Computed values

[rev-vdW-DF2] bare Rh(111) surface, ordered monolayer of the phosphonic acid C12H11O3P (R-PO(OH)2 → RPO3H* + ½ H2, R = biphenyl-4-yl), packing density 4.02 molecules/nm², 2 per supercell: mean number of bonds to the surface = 2 per molecule, mean bond length from the molecule's O to the surface's Rh = 2.12 Å
[rev-vdW-DF2//r2SCAN+rVV10] amorphous SiO2 with 1.4 free OH per nm², ligand transfer O* + SOBr2 → O-SOBr* + Br*, which hands Br to a top Si atom (originally bonded to 4 O), 1.45 nm² cell (remark: not checked against measurements; one patch of a glass that a learned potential made; the site is in a strained three-membered ring; the surface is metastable, as it has a lower form): adsorption energy before reaction (negative if bound) = -0.70 eV, reaction energy (from the separated reactants to the product) = -0.70 eV
[r²SCAN] non-crystalline In–Ga–Zn oxide with [In]:[Ga]:[Zn] = 1:3:2, O atom (bonded to 1 In, 1 Ga and 2 Zn at 1.83 to 2.15 Å), pristine structure from quench run 6 (remark: such values missed their lab check; a learned potential made the glass): quadrupole coupling C_Q of ¹⁷O = -2.58 MHz, field-gradient asymmetry η = 0.77
[r2SCAN+rVV10] bare HfN(100) following fluorine adsorption, 9.8 × 10¹⁴ cm⁻² F added, removal of one surface atom as HfF(g), surface unit cell of 0.81 nm² (remark: not checked against measurements; a rebuilt layer, which a real surface needn't reach; an upper bound; r2SCAN+rVV10's magnetism here may be an artefact): removal energy (at the easiest site found, with any ligands taken from the surface) = 7.83 eV
[LAK on r2SCAN geometries] amorphous In-Ga oxide (In:Ga = 2:1), O atom (bonded to 3 In and 1 Ga; 2.65 Å from the defect) at an O vacancy holding one H (charge -1; as H on metal; the missing O was bonded to 2 In and 1 Ga; nearest metals In at 1.6 Å, Ga at 1.8 Å, In at 2.2 Å, In at 3.5 Å and In at 3.5 Å) (remark: such values missed their lab check; a learned potential made the glass; it may ionize in a larger cell; metals trap two of the electrons, and in HSE06 such forms are almost never as stable as charge +1): quadrupole coupling C_Q of ¹⁷O = 2.04 MHz
[HSE06 on r2SCAN+rVV10 geometries] AlN (wurtzite), Ca content 8.33% and Hf content 8.33% of cation sites, biaxially strained (+1%) (0001) film, single Al40Ca4Hf4N48 SQS, coherent polarization reversal through the layered hexagonal phase (remark: not checked against measurements): switching barrier = 297.5 meV per formula unit
[RPBE on r2SCAN geometries] Ni2Si (Pnma), dissolved K, rich limits set by the pure elements or spontaneous vacancies, ignoring other compounds (remark: the same calculation in r2SCAN missed its lab check; this route is in doubt): equilibrium activation energy of diffusion by Ni vacancies, from its most stable site (Ni-rich) = 3.75 eV, equilibrium activation energy of diffusion by Ni vacancies, from its most stable site (Si-rich) = 1.25 eV
[HSE06 ΔSCF on r2SCAN+rVV10 geometries] clean anatase TiO2(101), surface Ti atom (bonded to 5 O, and to Cl of the adsorbate; 0.6 Å below the adsorbate-free surface's top heavy atom) beside reacted SiHCl3 (split into Cl2HSi (on O and Ti) and Cl (on Ti)), θ = 0.86 nm⁻² (remark: its lab check passed, but had no case like this; its calibration, in a metal, may not carry over; other products may be lower; less sure for a transition metal in a compound): core-level Ti 2p3/2 binding energy (from the vacuum level of the adsorbate-free surface, calibrated to one measured line) = 463.85 eV
[r²SCAN] Ag grain-boundary diffusion in the Σ = 11 (113)[1-10] symmetric tilt GB of FCC Cu (remark: this method missed its lab check): migration barrier of the pair of substitutional Ag and a vacancy on Cu sites (along [1-10]) = 0.67 eV, migration barrier of the pair of substitutional Ag and a vacancy on Cu sites (along [33-2]) = 1.05 eV
[harmonic transition-state theory on optB88-vdW//rev-vdW-DF2] CH3CH(CH3)OH* → CH3C(CH3)OH* + H* on Mo(110) already carrying 4.5 × 10¹⁴ N(CH3)2/cm², 1.12 nm² surface supercell (remark: the same calculation in rev-vdW-DF2 missed its lab check on clean surfaces' barriers; the layer rearranges into a higher form than its reference, and a lower one may exist; may be too fast, as any rise to the separated fragments isn't counted): log10 of the forward rate constant in s⁻¹ (200 °C) = -6.9, log10 of the forward rate constant in s⁻¹ (300 °C) = -3.9, log10 of the forward rate constant in s⁻¹ (400 °C) = -1.7, log10 of the reaction probability per collision from the gas (300 °C, if the layer doesn't block it) = -16.0
[r2SCAN+rVV10//rev-vdW-DF2] Al(CH3)2/RuAl(100) (Al termination, CO precoverage 11.2 nm⁻²), 1.07 nm² surface supercell (remark: the same calculation in rev-vdW-DF2 missed its lab check on clean surfaces; the layer rearranges into a higher form than its reference, and a lower one may exist; an adsorbed state may be short-lived): formation energy (against Al(s), CH4(g) and H2(g)) = 1.93 eV
[r2SCAN ΔSCF on r2SCAN+rVV10 geometries] amorphous HfO2 with 6.7 OH groups/nm², Ge atom (in Cl3Ge; bonded to 3 Cl, and to O of the surface) of reacted GeCl4 (split into Cl3Ge (on O) and Cl (on Hf)), θ = 0.84 nm⁻² (remark: its lab check passed, but had no case like this; one small patch, and a learned potential made the glass; a 3p hole stands in for the 3d one; other products may be lower): core-level Ge 3d5/2 binding energy (from the vacuum level of the adsorbate-free surface, calibrated to one measured line) = 37.30 eV
[r2SCAN+rVV10] initially bare 4H-SiC(11-20), after adsorbing 29.8 O per nm², removal of one surface atom as SiO(g), 1.07 nm² cell (remark: not checked against measurements; a rebuilt layer, which a real surface needn't reach; an upper bound): removal energy (at the easiest site found, with any ligands taken from the surface) = 6.17 eV
[optB88-vdW on rev-vdW-DF2 geometries] bare α-Al2O3(1-102), ordered monolayer of the amine C12H27N (R-NH2 → RNH2*, R = dodecyl), 4.11 molecules per nm², 1 per cell (remark: not checked against measurements): reaction energy per molecule (from the uncoated surface and the gas, negative if favourable) = -3.17 eV
[PBEsol on HSE06 geometries] HfO2/SiO2 on Si(110), O vacancy (charge 0; 1.0 Å into the amorphous SiO2 from the SiO2/HfO2 interface nearest the channel's upper face; nearest its centre are Si at 1.4 Å, Hf at 2.2 Å and O at 2.5 Å) in a stack (remark: atoms' shifts narrowly missed their lab check; one small model of the interface): initial-state Si 2p binding-energy shift caused by the defect (one atom 1.4 Å from the defect's centre) = -0.62 eV, initial-state Hf 4f binding-energy shift caused by the defect (one atom 2.2 Å from the defect's centre) = -0.10 eV, initial-state O 1s binding-energy shift caused by the defect (one atom 2.5 Å from the defect's centre, the lower in value of 2 sorts there) = -0.28 eV, initial-state O 1s binding-energy shift caused by the defect (one atom 2.5 Å from the defect's centre, the higher in value of 2 sorts there) = 0.16 eV, initial-state Hf 4f binding-energy shift caused by the defect (one atom 2.5 Å from the defect's centre) = -0.10 eV, initial-state O 1s binding-energy shift caused by the defect (one atom 2.6 Å from the defect's centre, the lower in value of 2 sorts there) = -0.34 eV
[r²SCAN] interstitial H near the interfaces of the ZrO2/SiO2 stack on Si(001), 0.7 Å into the amorphous SiO2 from interface 2, the first interface of SiO2 with ZrO2, bonded to 1 O at charge +1, bonded to 1 Zr at charge -1, Fermi level at the VBM of Si, against H2 molecules (remark: one site in one model; its depth differs with its charge; not checked against measurements): formation energy (charge -1) = 0.49 eV